Computed values

[r²SCAN+U] orthorhombic AuCoRb₂O₄ (#38): quadrupole coupling size (Au) = 279 MHz, highest NQR line (Au) = 155 MHz
[DFT (r2SCAN)] Ca2FeAuN (P4/mmm), 197Au Mössbauer spectrum: quadrupole splitting (Au) = -0.21 mm/s
[HSE06+SOC] monoclinic perovskite ScBiO₃, holes in the valence band: highest power factor over relaxation time (300 K) = 11 ×10¹⁰ W/(m K² s), highest power factor over relaxation time (600 K) = 25 ×10¹⁰ W/(m K² s), highest power factor over relaxation time (900 K) = 32 ×10¹⁰ W/(m K² s)
[DFT (r2SCAN)] orthorhombic AlNaP₂S₆ (#43) (remark: signs depend on the cell's orientation): ions' part of the Pockels coefficient (r42) = 0.08 pm/V
[r²SCAN+U] HgCo(CO3)2 (R-3): field gradient Vzz (C) = 3.29 ×10²¹ V/m²
[r²SCAN+rVV10] triclinic In₂HgTe₂Se₂ (#1): field gradient Vzz (Hg) = 4.15 ×10²¹ V/m², field gradient's asymmetry (Hg) = 0.91, quadrupole coupling size (Hg) = 38.8 MHz, highest NQR line (Hg) = 21.9 MHz
[DFT (r2SCAN)] monoclinic Ca₅Sr (#8): nearest neighbours (Sr–Ca) = 3.98 Å
[r²SCAN with HSE06 band edges] Hf3GeO8 (P-43m), Sb on Ge's site, in the growth that favours it most: formation energy with Fermi level at valence band top (charge +1) = -2.11 eV, formation energy with Fermi level at valence band top (charge 0) = 2.27 eV, formation energy with Fermi level at valence band top (charge -1) = 6.42 eV
[r²SCAN+SOC] tetragonal Al₈Fe₄Mg (#139): magnetic anisotropy constant = -0.053 MJ/m³, magnetic anisotropy energy = -0.015 meV per magnetic atom
[hybrid DFT (HSE06)] BaAgBe2Cl8 (R-3): theoretical band gap = 0.7 eV
[r²SCAN+U] tetragonal ZnCuK₂F₆ (#127): net moment = 0.1 μB per atom
[r²SCAN+SOC] LaY3Co8 (R3m): magnetic anisotropy constant = -0.012 MJ/m³, magnetic anisotropy energy = -0.0018 meV per magnetic atom
[r²SCAN with HSE06 band edges] AlSb(001)/Nb interface (remark: this method failed a lab check: a barrier's change between two contacts on one III–V crystal; this method failed a lab check: a barrier's change between two nitrides or other such compounds on Si or Ge): hole barrier = 0.56 eV
[DFT (r2SCAN)] tetragonal Fe₅B₃ (#140): width of hyperbolic range = 0.00 eV
[DFT (r2SCAN)] orthorhombic Pt₄Hf₃Si₄ (#71): field gradient Vzz (Pt) = -9.71 ×10²¹ V/m², field gradient's asymmetry (Pt) = 0.35
[r²SCAN+U] Ag2NiCoF7 (Imma): mean Bader charge (Ag) = 0.85 e, mean Bader charge (Ni) = 1.52 e, mean Bader charge (Co) = 1.95 e, mean Bader charge (F) = -0.74 e